When the reaction N-H* + B(OEt)3 → N-B(OEt)2* + EtOH (first ligand exchange) on β-Si3N4(0001) with 6.0 NH2 and 6.0 NH per nm² (1.50 nm² cell) is calculated with r2SCAN+rVV10, the highest occupied level of the slab (before the step, relative to vacuum) is -4.24 eV, the lowest unoccupied level of the slab (before the step, relative to vacuum) is -0.54 eV and the change in the cell's outward dipole (at the transition state, from the surface before the step) is -0.18 e Å.